Calculated properties

## Rh₃PO₇ [R3m, rhombohedral], keeping the Co₃PO₇ lattice
optB88-vdW results
density of states within about 0.4 eV of the Fermi level: 0.406 states/eV per atom

## B-Ta₂O₅, -1.5% [100] uniaxial strain
GW (G0W0 from r2SCAN) results
calculated band gap: 4.82 eV
expt.: unstrained Ta2O5 (phase not stated): band gap = 4.2 eV (300 K)

## CSe₂ [Cmce, orthorhombic], under an applied pressure of 3 GPa
DD-r2SCANH results
calculated band gap: 2.18 eV

## monoclinic SrAl₂O₄, -0.5% equibiaxial strain in (100)
DFT-PBEsol results
remark: doubtful
hole mass (harmonic mean over directions): 4.463 m_e

## Cd2Hg2ZnSe5 [I-4m2]
N12 results
calculated band gap: 0.00 eV

## Zr₂Ti₂S₇Se [Cm, monoclinic]
MACE-MPA-0 (machine-learned potential) results
formation energy: -1.35 eV per atom

## Na₅H₄F [R3̄m, rhombohedral], +0.5% equibiaxial strain in (0001)
vdW-DF results
hole mass (harmonic mean over directions): 2.507 m_e
energy relative to the unstrained cell: 0.144 meV/atom
mean in-plane stress, positive in tension: 0.322 GPa

## TiVO₄ [I4₁md, tetragonal], +2% [100] uniaxial strain
DFT-r2SCAN results
density of states within about 0.4 eV of the Fermi level: 0.270 states/eV per atom
spin polarisation near the Fermi level: 99.70 %
largest spin moment on one atom: 1.173 μB
uniaxial stress, positive in tension: 6.681 GPa

## B₃P₂As [P3m1, trigonal]
LDA (VWN) results
mean electron effective mass: 0.31 electron masses

## Nb₇Ru [Im3̄m, cubic]
rMS-RPBEl results
density of states within about 0.2 eV of the Fermi level: 1.065 states/eV per atom

## Cu₂CdSnS₂Se₂ [Amm2, orthorhombic]
GW (G0W0 from r2SCAN) results
calculated band gap: 0.34 eV

## CuCdGe₂As₄ [I4̄, tetragonal]
MACE-MPA-0 (machine-learned potential) results
elastic constant C44: 26.82 GPa
Poisson's ratio (Hill average): 0.339
longitudinal speed of sound in a polycrystal: 3.986 km/s
transverse speed of sound in a polycrystal: 1.968 km/s
elastic Debye temperature: 227.5 K